CaZnAs (C2/m), (110) surface, 11.6 Å film; HISS; electron affinity 2.79 eV
(11-20)-oriented Cd3Mg2S3Se2 surface (R3m), 4.1 Å film; r2SCAN meta-GGA; electron affinity 3.46 eV
Sn2Te5 (C2/m), (100) surface, 17.5 Å film; TM; electron affinity 3.80 eV
HfSbTe (Immm), (100) surface, 3.8 Å film; HSEsol (remark: doubtful: this k-mesh is coarse for a metal); electron affinity 4.00 eV